Computed values

MgTiPt6 (P4/mmm, No. 123); SevenNet-0 (machine-learned potential); incompressibility: 185 GPa